Crystal & Space group & Case & Functional & Result \\
\hline
ordered InAs₀.₄Sb₀.₆ & C2/m, No. 12 & neutral missing Sb atom (v_{Sb}) (site 1 of 2), 30-atom cell & DFT (r2SCAN) & average outward movement of the atoms coordinating the defect site 0.187 Å; largest displacement of a host atom 0.205 Å \\
Sc4Co15NiAl4 & R3m & - & DFT (PBEsol) & density of states within about 0.4 eV of the Fermi energy 1.193 states/eV per atom; spin polarization ratio near the Fermi energy -39.65 %; highest spin moment of any atom 0.920 μB \\
B₆PAs₃Sb₂ & P3m1, No. 156 & Se replacing As (Se_{As}) (site 1 of 3), 1 in 12 & DFT (r2SCAN) & ΔE_sub 1.77 eV \\
CuLaCaTe₃ & P2₁/m, No. 11 & (0 0 1)-oriented surface, 9.6 Å film & DFT (PBEsol) & surface energy γ 0.29 J m-2 \\
PtRh₃Sr₂ & R3̄m, No. 166 & neutral missing Rh atom (v_{Rh}), 24-atom cell, from the pure elements & r2SCAN+D3(BJ)-ATM & formation energy E_f 1.26 eV \\
Al₂Nb₂Ti₃C₃ & R3̄m, No. 166 & - & DFT (r2SCAN) & density of states within about 0.4 eV of the Fermi energy 0.336 states/eV per atom \\
Al₅Ti₄ & I4/mmm, No. 139 & - & HISS & calculated VBM–CBM gap 0.00 eV \\
SnIr & P3̄m1, No. 164 & Be replacing Ir (Be_{Ir}), 1 in 18 & hybrid DFT (HSE06) & density of states within about 0.4 eV of the Fermi energy 0.319 states/eV per atom \\